Simulation summary

HSE06 hybrid DFT run on B1 BaS finished: computed band-gap energy = 3.0 eV; vs experiment: band gap 4.0 eV
HSE06@PBE run on Li3NaH4 (Pmmm) finished: computed band-gap energy = 4.4 eV
rSCAN run on AlGa4P2As3 (R3m) finished: computed band-gap energy = 1.3 eV
r²SCANh run on ScAgF4 (P4/mmm), at 8 gigapascals finished: computed band-gap energy = 3.7 eV
SCAN run on PtTiSiGe (Pmn21), +2% uniaxial strain parallel to [100] finished: computed band-gap energy = 0.0 eV
GGA-PBE run on IrMg3 (P63/mmc), ε_biax = +1.5% in the (0001) plane finished: computed band-gap energy = 0.0 eV
HSE06 hybrid DFT run on AuRb (Pm-3m), at the lattice parameters of CsAu finished: computed band-gap energy = 0.8 eV
GGA-PBEsol run on AlAg2Co (P3m1), at 5 gigapascals finished: computed band-gap energy = 0.0 eV
HSE06@PBE run on Zn2HgCdTe4 (I-4), +0.75% uniaxial strain parallel to [110] finished: computed band-gap energy = 1.3 eV
HSEsol run on HfZrSe4 (I-4m2) (remark: doubtful: the step to a band edge, which was taken from another method's bands, may not hold here) finished: computed band-gap energy = 0.4 eV
HSE06@PBE run on alpha-CdSO4 (Pmn21), ε_biax = +2% in the (100) plane finished: computed band-gap energy = 4.9 eV
LAK run on Sn2Pb2Ti2Zr (Fmmm) finished: computed band-gap energy = 0.0 eV
revPBE run on HgCdSe2 (P-4m2), ε_biax = +1% in the (001) plane finished: computed band-gap energy = 0.0 eV
GGA-PBEsol run on PbLiP (P42/mmc) finished: computed band-gap energy = 0.0 eV
r²SCAN0 run on SnSi3O8 (Fmm2) finished: computed band-gap energy = 6.3 eV
rev-vdW-DF2 run on Mn2SbP2 (P63/mmc) finished: computed band-gap energy = 0.0 eV